Calculated properties

Compound  Space group  System  measured  Theory  Remark  Result
H adsorbed on clean Ge(100)-p(2×2) with tilted dimers, 12.5 atoms/nm²  -  1.28 nm² supercell  -  r2SCAN+rVV10  a rebuilt layer, which a real surface needn't reach  mean Bader charge before modification of surface Ge bonded to 1 H of the added atoms 0.01 e; average Bader charge on surface Ge atoms with 1 added H, after surface modification 0.30 e; mean d(Ge–Ge) of intact back bonds, pre-modification, surface Ge receiving 1 added H 2.483 Å; mean bond distance from surface Ge carrying 1 added H to its back-bonded Ge neighbours, intact bonds, after modification 2.446 Å
hydroxylated α-cristobalite SiO₂(101) (single silanols, 4.9 OH/nm²)  -  Mg atom (in C6H18HfMgN3O; bonded to O and N, and to 2 O of the surface) of the adsorbed product of the step Mg-O-H* + Hf(NMe2)4 → Mg-O-Hf(NMe2)3* + HNMe2 (earlier: MgCp2 binds at O-H and loses Cp as CpH, then H2O replaces the grafted group's Cp with OH, releasing CpH), adsorbed at an areal density of 0.61/nm²  -  PBEsol ΔSCF on r2SCAN+rVV10 geometries  its lab check passed, but had no case like this; its calibration, in a metal, may not carry over; the product may have lower forms  Mg 2p3/2 core-level binding energy (CLBE, from the surface's pre-adsorption vacuum level, aligned to one measured peak) 55.56 eV
clean Ru(0001) vs. amorphous HfO₂ with 6.7 OH/nm²  -  initial uptake of (cyclopentadienyl)trimethoxohafnium with no inhibitor, partial pressure of the precursor: 10 Pa  -  transition-state theory on optB88-vdW//r2SCAN+rVV10 (no better than guessing on published processes)  r2SCAN+rVV10 missed its lab check on sticking probabilities; first steps on ideal surfaces, not a film's selectivity; one patch of a glass that a learned potential made; this approach missed its lab check on selectivity; uptake on HfO2 may be too high; uptake on Ru(0001) may be too high  lg of the substrate-to-substrate uptake rate ratio, Ru(0001) divided by HfO₂, T = 150 °C 0.0; lg of the substrate-to-substrate uptake rate ratio, Ru(0001) divided by HfO₂, T = 250 °C 0.0; lg of the substrate-to-substrate uptake rate ratio, Ru(0001) divided by HfO₂, T = 350 °C 0.0
missing oxygen atom near the interface of o-Hf₀.₅Zr₀.₅O₂(100) on a-SiO₂  -  5.0 Å into the amorphous SiO2 from interface 1, total charge 0, reaction: Si-Si + a free H atom → Si• + H-Si, or a bridge of H  -  r2SCAN+rVV10  one path at one site in one model; may include a change elsewhere in the stack; not checked against measurements  energy of the transition state relative to the neutral site alone and a free H atom -0.14 eV; energy of the final state relative to the neutral site alone and a free H atom -1.68 eV
In-Ga-Zn oxide (amorphous, 3:2:1 metal atomic ratio)  -  Zn atom (bonded to 5 O; 2.55 Å from the defect) at interstitial H (charge +1; as a hydroxyl; nearest metals Ga at 2.4 Å, Zn at 2.5 Å, Ga at 3.1 Å, In at 3.2 Å and Zn at 3.7 Å)  -  LAK on r2SCAN geometries  such values missed their lab check; a learned potential made the glass  ⁶⁷Zn NQCC (C_Q) 19.4 MHz
amorphous TiO₂ with 4.1 OH/nm²  -  reaction O-[C4H12NSi]* + Ti(NMe2)4 → O-Ti(NMe2)3* + [C4H12NSi]NMe2* (Ti(NMe2)4 = tetrakis(dimethylamido)titanium) at a full inhibitor layer of bis(dimethylamino)dimethylsilane (bound by SiMe2(NMe2)2 + H* → SiC4H12N* + C2H7N; 2.0 per nm²), less one molecule per cell,, lateral cell area 1.46 nm², under 10 Pa of gas  -  transition-state theory on optB88-vdW//r2SCAN+rVV10  not checked against measurements; from a constrained structure, not a true saddle; one patch of a glass that a learned potential made; the product can fall back, so it assumes a further step that takes 1 s; the true top may be higher; with estimated vibrations  base-10 logarithm of the per-site net rate in s⁻¹ at 150 °C, assuming no competing reactions -11.9; base-10 logarithm of the per-site net rate in s⁻¹ at 250 °C, assuming no competing reactions -11.1; base-10 logarithm of the per-site net rate in s⁻¹ at 350 °C, assuming no competing reactions -11.0
Zn and Ti co-doped wurtzite AlN (16.7% and 16.7% of cation sites, respectively)  -  zero external stress, single Al₃₂Zn₈Ti₈N₄₈ SQS cell, lowest-lying free (unconstrained) switching path found, 48-f.u. cell  -  LDA  not checked against measurements  ΔE_sw (switching barrier) 84.9 meV per formula unit
Ru(EtCp)2 adsorbed on Ru(0001)  -  -  -  RPBE//rev-vdW-DF2  the same calculation in rev-vdW-DF2 missed its lab check  adsorption energy E_ads (negative = bound) 0.58 eV; E_form (ref. Ru(s), CH₄(g), H₂(g)) 16.57 eV
amorphous indium-gallium oxide (1:1 In:Ga)  -  O atom (bonded to 4 In; 3.06 Å from the defect) at an O vacancy (charge 0; the missing O was bonded to 1 In and 2 Ga; nearest metals Ga at 1.6 Å, In at 1.6 Å, Ga at 2.7 Å, Ga at 3.0 Å and In at 3.2 Å)  -  HSE06 on r2SCAN geometries  such values missed their lab check; a learned potential made the glass  ¹⁷O quadrupolar coupling constant C_Q 1.63 MHz
the gas-phase dissociative ionization e⁻ + ZnEt(nBu) → ZnEt + nBu⁺ (rearranged) + 2 e⁻  -  -  -  ωB97M-V//ωB97X-D3(BJ)  not checked against measurements  0 K thermochemical threshold energy 9.83 eV
amorphous HfO2 with 6.7 F per nm²  -  ligand transfer F* + AlCl(CH3)2 → Cl* + AlF(CH3)2, which hands Cl to a top Hf atom (originally bonded to 5 F and 1 O), 1.19 nm² cell  -  transition-state theory on rev-vdW-DF2//r2SCAN+rVV10  r2SCAN+rVV10 missed its lab check on barriers; a higher saddle may lie on the way; a lower path may exist; one patch of a glass that a learned potential made; the barrier may be largely the molecule's release from another site; the products lie above the transition state; the surface is metastable, as it has a lower form  log10(k/s⁻¹) from the adsorbed state at 150 °C 3.2; log10(k/s⁻¹) from the adsorbed state at 250 °C 4.9; log10(k/s⁻¹) from the adsorbed state at 350 °C 6.1
the gas-phase dissociative electron attachment e⁻ + InCl2(NMe3) → InCl2⁻ + NMe3  -  -  -  ωB97M-V//ωB97X-D3(BJ)  not checked against measurements  0 K thermochemical threshold energy -2.15 eV
N_S–V_S complex with both defects in the same S plane of free-standing monolayer 2H-MoS₂  -  -  -  HSE06  not checked against measurements  binding energy for neutral defects (positive = bound) 0.11 eV
single interstitial Ag atom in a-MoN  -  initial guess: largest voids, structure relaxed, mean across sites  -  PBEsol on r2SCAN geometries  not checked against measurements; a learned potential made the glass  E_sol vs. bulk Ag 1.90 eV
clean RuAl(110) surface  -  C atom (bonded to 3 H and C) of intact adsorbed EtSH, adsorbed at an areal density of 1.00/nm²  -  RPBE ΔSCF on r2SCAN+rVV10 geometries  not checked against measurements; at best metastable, as a reacted form is lower; the hole is probably overscreened in this small cell  core-level C 1s binding-energy shift (relative to C bonded to 3 H and C in gaseous EtSH, after adding the adsorbate-free surface's work function) -0.89 eV
single gas-phase pair of neutral Pd and W atoms  -  pair energy minus the sum of the isolated-atom energies, lowest state found  -  scalar-relativistic PBE0  not checked against measurements; lacks spin-orbit coupling, which matters here  pair interaction energy at an interatomic distance of 1.8 Å 2.801 eV; pair interaction energy at an interatomic distance of 2 Å -0.467 eV; pair interaction energy at an interatomic distance of 2.2 Å -1.595 eV
bare TiN(100) versus amorphous SiO₂ with 4.1 OH per nm²  -  initial uptake of bis(cyclopentadienyl)ruthenium after the inhibitor trimethoxy(propyl)silane (100 Pa; a full layer wherever it stays), partial pressure of the precursor: 10 Pa  -  transition-state theory on optB88-vdW//r2SCAN+rVV10 (no better than guessing on published processes)  r2SCAN+rVV10 missed its lab check on sticking probabilities; first steps on ideal surfaces, not a film's selectivity; one patch of a glass that a learned potential made; the slab has a lower form; this approach missed its lab check on selectivity; uptake on TiN(100) may be too high  log10(rate on TiN(100) / rate on SiO₂) at 150 °C -7.6
interstitial H in amorphous InGaZnO4 of low density (5.53 g/cm³)  -  mean over sites, Fermi level at the conduction band minimum, against ½H2  -  r²SCAN  a learned potential made the glass; not checked against measurements; some of its traps are shallow in r2SCAN, and may ionise in a larger cell  formation energy of the defect in the -1 charge state 0.51 eV
the reaction BHOH* → BOH* + H* on Mo(321)  -  -  -  optB88-vdW//rev-vdW-DF2  the same calculation in rev-vdW-DF2 missed its lab check  reaction barrier measured from the adsorbed reactant 0.21 eV
CoSi2  Fm-3m  -  CoSi2 (Fm-3m): bulk modulus 158 GPa (298 K, 660 Å film on Si(100), from fitted C11 and C12, Brillouin scattering)  r²SCAN  -  K_0 197 GPa
wurtzite GaN  P63mc  Sn on Ga's site next to a vacancy of Ga, net spin 1 μB at charge -1 and 0 μB at charge -2  -  DD-r2SCAN + one-dimensional multiphonon theory with HSE06 coupling  such values missed their lab check badly, and real capture can be far faster  electron trapping cross-section at 300 K, direct multiphonon mechanism, trap charge -1 before capture 4.1e-21 cm²
gallium arsenide (GaAs)  -  hydrogen–hydrogen complex (Hᵢ–Hᵢ), most stable configuration of each charge state  -  r²SCAN  -  P_min (q = 0), lowest principal value of the elastic dipole tensor P_ij (P > 0 for expansion) 2.4 eV; middle principal value of the elastic dipole tensor P_ij at q = 0 (positive = expands the crystal) 3.0 eV; maximum eigenvalue of the elastic dipole tensor P_ij for q = 0 (positive = expansive) 3.0 eV
SiCl₃CH₃(ads) on Si-terminated WSi₂(112), tetragonal phase  -  -  -  detailed balance with unit sticking on rev-vdW-DF2  this method missed its lab check on binding energies  base-10 logarithm of the desorption rate constant in s⁻¹ at 200 °C 12.0; base-10 logarithm of the desorption rate constant in s⁻¹ at 300 °C 12.6; base-10 logarithm of the desorption rate constant in s⁻¹ at 400 °C 13.0
dissociative electron capture by gaseous IF₆ to give IF₅⁻ and atomic fluorine  -  -  -  B2GP-PLYP-D3(BJ)//ωB97X-D3(BJ)  not checked against measurements  0 K thermochemical threshold energy -1.58 eV
(111) surface of iridium with 25% of its fcc hollows occupied by oxygen in a 2×2 superstructure  -  surface Ir atom (bonded to 9 Ir, and to P of the adsorbate; 1.1 Å below the adsorbate-free surface's top heavy atom) beside intact adsorbed PH3, adsorbed at an areal density of 0.98/nm²  -  r2SCAN ΔSCF on r2SCAN+rVV10 geometries  its lab check passed, but had no case like this; at best metastable, as a reacted form is lower  iridium 4f7/2 electron binding energy below the Fermi level after calibration against a single experimental peak 60.57 eV; Ir 4f7/2 BE shift from the substrate signal -0.24 eV; initial-state contribution to the substrate-referenced iridium 4f7/2 binding-energy shift -0.50 eV; Ir 4f7/2 final-state shift vs. the substrate line 0.26 eV
gaseous GaMe2(NHtBu)  -  name: (tert-butylamido)dimethylgallium  -  binary-encounter-Bethe (BEB) theory on Hartree-Fock orbitals with an ωB97M-V threshold  not checked against measurements  maximum total electron ionization cross section σ_max 21.8 Å²; electron energy at the ionization cross section maximum 76 eV
In-Ga-Zn oxide (amorphous, 5:1:3 metal atomic ratio)  -  O atom (bonded to 3 In and 1 Zn at 1.93 to 2.26 Å), melt-quench model no. 2, without defects  -  HSE06 on r2SCAN geometries  such values missed their lab check; a learned potential made the glass  ¹⁷O quadrupolar coupling constant C_Q 2.29 MHz
sphalerite-structure AlN:(Ca,Ta) with 33.3 at.% Ca and 16.7 at.% Ta relative to all cations  -  fully relaxed, single Al₂₄Ca₁₆Ta₈N₄₈ SQS  -  r²SCAN  not checked against measurements  lattice parameter a 4.732 Å
amorphous Si₃N₄ with 4.3×10¹⁴ cm⁻² NH₂ and 4.3×10¹⁴ cm⁻² NH  -  reaction [C4H10O3Si]H* + Hf(NMe2)4 → [C4H10O3Si]Hf(NMe2)3* + HNMe2 (Hf(NMe2)4 = tetrakis(dimethylamido)hafnium) at a full inhibitor layer of butyltrihydroxysilane (bound by Si(nBu)(OH)3 + NH2* → SiC4H11O3* + NH3; 3.4 per nm²), less one molecule per cell,, surface cell area 1.16 nm²  -  r2SCAN+rVV10  not checked against measurements; its edge-sharing tetrahedra may be unusually reactive; one patch of a glass that a learned potential made; the reference layer relaxed to a lower form; the separated products may be too high; the slab has a lower form  E(separated products) − E(separated reactants) -1.19 eV
amorphous gallium-zinc oxide (1:2 Ga:Zn)  -  Zn atom (bonded to 4 O; 3.62 Å from the defect) at an O vacancy holding one H (charge -1; as H on metal; the missing O was bonded to 2 Ga and 1 Zn; nearest metals Ga at 1.6 Å, Ga at 1.7 Å, Zn at 2.1 Å, Zn at 2.6 Å and Zn at 3.5 Å)  -  r²SCAN  such values missed their lab check; a learned potential made the glass; metals trap two of the electrons, and in HSE06 such forms are almost never as stable as charge +1  ⁶⁷Zn NQCC (C_Q) 30.9 MHz; EFG asymmetry parameter η 0.75
O/W(110) with 3.5 O atoms nm⁻² adsorbed on the originally clean surface  -  reaction O(g) → O(surface), 0.85 nm² supercell  -  rev-vdW-DF2//r2SCAN+rVV10  r2SCAN+rVV10 missed its lab check  coverage-averaged reaction energy, 0 → this coverage -7.47 eV
isolated Cu adatom on Ta(110) whose top layer contains Mg at a fraction of 1/4  -  -  -  r2SCAN+rVV10  the added element's arrangement is assumed  energy change for site exchange with a surface atom -0.577 eV